amorphous indium-zinc oxide (1:3 In:Zn), Zn atom (bonded to 4 O at 1.92 to 2.11 Å), defect-free, melt-quenched sample 5; LAK on r2SCAN geometries (remark: such values missed their lab check; a learned potential made the glass); ⁶⁷Zn quadrupolar coupling constant C_Q: 24.4 MHz
amorphous In-Ga-Zn oxide (In:Ga:Zn = 1:3:6), Zn atom (bonded to 4 O at 1.93 to 2.07 Å), defect-free, quenched sample 6; r2SCAN with semicore states (remark: such values missed their lab check; a learned potential made the glass; the sign means little, as η is near 1); ⁶⁷Zn quadrupolar coupling constant C_Q: -18.4 MHz
amorphous indium-zinc oxide (1:1 In:Zn), Zn atom (bonded to 4 O; 3.26 Å from the defect) at an O vacancy holding two H (charge 0; as two H on metals; the missing O was bonded to 3 In; nearest metals In at 1.9 Å, In at 2.3 Å, In at 2.4 Å, Zn at 3.2 Å and Zn at 3.3 Å); LAK on r2SCAN geometries (remark: such values missed their lab check; a learned potential made the glass; includes a lasting rearrangement of the glass); ⁶⁷Zn quadrupolar coupling constant C_Q: 21.7 MHz
amorphous indium-zinc oxide (1:5 In:Zn), Zn atom (bonded to 5 O at 2.00 to 2.16 Å), defect-free, melt-quenched sample 3; r2SCAN with semicore states (remark: such values missed their lab check; a learned potential made the glass); ⁶⁷Zn quadrupolar coupling constant C_Q: 19.5 MHz
amorphous gallium-zinc oxide (1:5 Ga:Zn), Zn atom (bonded to 3 O and 1 H; to 5 O without the defect; 1.68 Å from the defect) at an O vacancy holding two H (charge 0; as two H on metals; the missing O was bonded to 2 Ga and 1 Zn; nearest metals Ga at 1.8 Å, Zn at 2.0 Å, Ga at 2.8 Å, Zn at 3.2 Å and Zn at 3.3 Å); DFT-r2SCAN (remark: such values missed their lab check; a learned potential made the glass; includes a lasting rearrangement of the glass; the sign means little, as η is near 1); ⁶⁷Zn quadrupolar coupling constant C_Q: -13.7 MHz; EFG asymmetry parameter η: 0.99
amorphous gallium-zinc oxide (2:1 Ga:Zn), Zn atom (bonded to 5 O; to 4 O without the defect; 3.95 Å from the defect) at an O vacancy (charge 0; the missing O was bonded to 2 Ga and 2 Zn; nearest metals Ga at 1.6 Å, Ga at 1.8 Å, Zn at 2.5 Å, Zn at 2.6 Å and Zn at 2.8 Å); HSE06 on r2SCAN geometries (remark: such values missed their lab check; a learned potential made the glass; the sign means little, as η is near 1); ⁶⁷Zn quadrupolar coupling constant C_Q: 20.6 MHz
amorphous In-Zn oxide (In:Zn = 1:2), Zn atom (bonded to 4 O at 1.92 to 2.10 Å), defect-free, quenched sample 5; LAK on r2SCAN geometries (remark: such values missed their lab check; a learned potential made the glass); ⁶⁷Zn quadrupolar coupling constant C_Q: 15.6 MHz
amorphous gallium-zinc oxide (1:2 Ga:Zn), Zn atom (neighbours O at 1.84, 1.87 and 1.92 Å; nearest metal Zn at 2.98 Å; 2.12 Å from the defect) at an O vacancy (charge +2; the missing O was bonded to 4 Zn; nearest metals Zn at 1.9 Å, Zn at 2.1 Å, Zn at 2.4 Å, Zn at 3.0 Å and Zn at 3.3 Å); DFT-r2SCAN (remark: such values missed their lab check; a learned potential made the glass); ⁶⁷Zn quadrupolar coupling constant C_Q: 55.4 MHz; EFG asymmetry parameter η: 0.48
amorphous In-Ga-Zn oxide (In:Ga:Zn = 1:2:1), Zn atom (bonded to 4 O; 3.63 Å from the defect) at interstitial H (charge -1; as H on metal; nearest metals In at 1.7 Å, Ga at 2.5 Å, Ga at 3.1 Å, Ga at 3.1 Å and In at 3.2 Å); HSE06 on r2SCAN geometries (remark: such values missed their lab check; a learned potential made the glass; usually not the lowest form at this charge); ⁶⁷Zn quadrupolar coupling constant C_Q: -26.3 MHz
In-Ga-Zn oxide (amorphous, 2:1:3 metal atomic ratio), Zn atom (bonded to 4 O at 1.91 to 2.03 Å), defect-free, melt-quenched sample 4; r2SCAN with semicore states (remark: such values missed their lab check; a learned potential made the glass); ⁶⁷Zn quadrupolar coupling constant C_Q: 20.7 MHz
amorphous In-Ga-Zn oxide (In:Ga:Zn = 2:1:1), Zn atom (bonded to 4 O at 1.94 to 2.01 Å), defect-free, quenched sample 8; LAK on r2SCAN geometries (remark: such values missed their lab check; a learned potential made the glass); ⁶⁷Zn quadrupolar coupling constant C_Q: -10.7 MHz
In-Ga-Zn oxide (amorphous, 5:1:6 metal atomic ratio), Zn atom (bonded to 4 O at 1.90 to 2.06 Å), defect-free, melt-quenched sample 5; LAK on r2SCAN geometries (remark: such values missed their lab check; a learned potential made the glass); ⁶⁷Zn quadrupolar coupling constant C_Q: 19.7 MHz
amorphous In-Ga-Zn oxide (In:Ga:Zn = 3:2:1), Zn atom (bonded to 4 O at 1.90 to 2.05 Å), defect-free, quenched sample 7; r2SCAN with semicore states (remark: such values missed their lab check; a learned potential made the glass); ⁶⁷Zn quadrupolar coupling constant C_Q: -21.3 MHz
low-density amorphous InGaZnO4 (4.75 g/cm³), Zn atom (bonded to 5 O; to 4 O without the defect; 3.85 Å from the defect) at an O vacancy (charge +2; the missing O was bonded to 2 Ga and 2 Zn; nearest metals Ga at 1.7 Å, Zn at 2.1 Å, Ga at 2.5 Å, Zn at 2.7 Å and Ga at 3.1 Å); DFT-r2SCAN (remark: such values missed their lab check; a learned potential made the glass; includes a lasting rearrangement of the glass; the sign means little, as η is near 1); ⁶⁷Zn quadrupolar coupling constant C_Q: -18.7 MHz; EFG asymmetry parameter η: 0.90
amorphous gallium-zinc oxide (1:1 Ga:Zn), Zn atom (bonded to 4 O at 1.89 to 2.02 Å), defect-free, melt-quenched sample 6; r2SCAN with semicore states (remark: such values missed their lab check; a learned potential made the glass); ⁶⁷Zn quadrupolar coupling constant C_Q: 20.7 MHz
amorphous In-Ga-Zn oxide (In:Ga:Zn = 1:1:2), Zn atom (bonded to 5 O; 3.68 Å from the defect) at an O vacancy holding one H (charge +1; as H on metal; the missing O was bonded to 2 Ga and 1 Zn; nearest metals Ga at 1.8 Å, Zn at 2.2 Å, Ga at 2.9 Å, Zn at 3.1 Å and Zn at 3.2 Å); HSE06 on r2SCAN geometries (remark: such values missed their lab check; a learned potential made the glass; includes a lasting rearrangement of the glass); ⁶⁷Zn quadrupolar coupling constant C_Q: 26.1 MHz